{"formula": "GaHg2CuS4", "sg": "Aem2", "xc": "r²SCAN", "density [g/cm³]": 6.247, "mean distance to the nearest neighbour [Å]": 2.354, "lattice constant a [Å]": 8.072, "lattice constant b [Å]": 7.947, "lattice constant c [Å]": 10.98}
{"formula": "Nb8Ag", "sg": "I4/mmm", "xc": "r²SCAN", "density [g/cm³]": 8.731, "mean distance to the nearest neighbour [Å]": 2.831, "lattice constant a [Å]": 9.770, "lattice constant c [Å]": 3.391, "mean distance from the Ag site to its 14 nearest neighbours [Å]": 3.064}
{"formula": "Sn3MoSe8", "sg": "P3m1", "xc": "rev-vdW-DF2", "density [g/cm³]": 6.032, "mean distance to the nearest neighbour [Å]": 2.692, "lattice constant a [Å]": 3.748, "lattice constant c [Å]": 24.53, "mean distance from the Se site to its 3 nearest neighbours [Å]": 2.692}
{"formula": "MoHfSnS6", "sg": "P3m1", "xc": "r2SCAN+rVV10", "density [g/cm³]": 5.134, "mean distance to the nearest neighbour [Å]": 2.508, "lattice constant a [Å]": 3.526, "lattice constant c [Å]": 17.58, "mean distance from the Hf site to its 6 nearest neighbours [Å]": 2.519}
{"formula": "ordered Pd3In0.5Al0.25Ga0.25", "sg": "I4/mmm", "xc": "GGA-PBEsol", "density [g/cm³]": 11.11, "mean distance to the nearest neighbour [Å]": 2.721, "lattice constant a [Å]": 5.555, "lattice constant c [Å]": 15.54, "mean distance from the Pd site to its 12 nearest neighbours [Å]": 2.768}
{"formula": "tungsten(VI) chloride", "sg": "P-31m", "measured": "WCl6 (R-3): density 3.52 g/cm³ (288 to 298 K)", "xc": "r2SCAN+rVV10", "density [g/cm³]": 3.757, "mean distance to the nearest neighbour [Å]": 2.293, "lattice constant a [Å]": 6.025, "lattice constant c [Å]": 5.576, "mean distance from the W site to its 6 nearest neighbours [Å]": 2.293}
{"formula": "ordered Ge4BiAs0.5P1.5", "sg": "Pm", "xc": "r²SCAN", "density [g/cm³]": 6.645, "mean distance to the nearest neighbour [Å]": 2.624, "lattice constant a [Å]": 6.584, "lattice constant b [Å]": 3.806, "lattice constant c [Å]": 11.84, "β of the conventional cell [°]": 100.6}
{"formula": "L12 trinickel aluminide", "case": "+2% isotropic strain within the (001) plane", "measured": "unstrained Ni3Al (Pm-3m): density 7.5 g/cm³", "xc": "GGA-PBEsol", "density [g/cm³]": 7.636, "mean distance to the nearest neighbour [Å]": 2.482, "shortest distance from Al to its first shell of neighbours [Å]": 2.482, "longest distance from Al to its first shell of neighbours [Å]": 2.538, "strain normal to the (001) plane [%]": -2.603}
{"formula": "Ti2PbCaO6", "sg": "P4mm", "xc": "r²SCAN", "density [g/cm³]": 5.916}
{"formula": "CoRh2ScB", "sg": "P4/mmm", "xc": "GGA-PBEsol", "density [g/cm³]": 8.342, "mean distance to the nearest neighbour [Å]": 2.147, "lattice constant a [Å]": 4.061, "lattice constant c [Å]": 3.869, "mean distance from the Co site to its 2 nearest neighbours [Å]": 1.935}
{"formula": "In3Sc3Sb2S4", "sg": "P-1", "xc": "r²SCAN", "density [g/cm³]": 4.804, "mean distance to the nearest neighbour [Å]": 2.640, "lattice constant a [Å]": 6.702, "lattice constant b [Å]": 6.921, "lattice constant c [Å]": 7.315, "mean distance from the S site to its 6 nearest neighbours [Å]": 2.900}
{"formula": "ordered Hg0.5Cd0.5S0.5Te0.25Se0.25", "sg": "P4/mmm", "xc": "r²SCAN", "density [g/cm³]": 7.945, "mean distance to the nearest neighbour [Å]": 2.808, "lattice constant a [Å]": 5.777, "lattice constant c [Å]": 5.616, "mean distance from the Hg site to its 6 nearest neighbours [Å]": 2.862}
{"formula": "Ag2CsOCl", "sg": "P4/mmm", "xc": "GGA-PBEsol", "density [g/cm³]": 5.646, "mean distance to the nearest neighbour [Å]": 2.543, "lattice constant a [Å]": 4.363, "lattice constant c [Å]": 6.182, "mean distance from the Ag site to its 2 nearest neighbours [Å]": 2.181}
{"formula": "OsF2I2", "sg": "Cmmm", "xc": "r2SCAN+rVV10", "density [g/cm³]": 6.841, "mean distance to the nearest neighbour [Å]": 2.218, "lattice constant a [Å]": 7.554, "lattice constant b [Å]": 7.832, "lattice constant c [Å]": 3.955, "mean distance from the Os site to its 2 nearest neighbours [Å]": 1.909}
{"formula": "In3Sc4Ge", "sg": "Pmm2", "xc": "r²SCAN", "density [g/cm³]": 5.393, "mean distance to the nearest neighbour [Å]": 2.861, "lattice constant a [Å]": 4.047, "lattice constant b [Å]": 4.259, "lattice constant c [Å]": 10.66, "mean distance from the In site to its 9 nearest neighbours [Å]": 2.998}
{"formula": "Ni4Pt2Fe", "sg": "C2/m", "xc": "GGA-PBEsol", "density [g/cm³]": 13.39, "mean distance to the nearest neighbour [Å]": 2.492, "lattice constant a [Å]": 8.496, "lattice constant b [Å]": 2.627, "lattice constant c [Å]": 7.585, "β of the conventional cell [°]": 94.34}